| Formula | Symmetry | Case | Functional | Result |
|---|---|---|---|---|
| 2H-gallium monosulfide | - | +3.6% [1-100]/[0001] shear strain | DFT (LDA) | softest optical mode frequency at q = 0 (negative if unstable) 19.52 cm-1 |
| NaICl2 | P63/mmc, #194 | - | GAM | softest optical mode frequency at q = 0 (negative if unstable) 26.79 cm-1; average high-frequency dielectric constant 3.097; n_avg (long-wavelength limit, mean over directions) 1.760 |